* Hf3ZrSe3Te5 (P3m1, no. 156), under 4 GPa: optPBE-vdW computed band gap 0.00 eV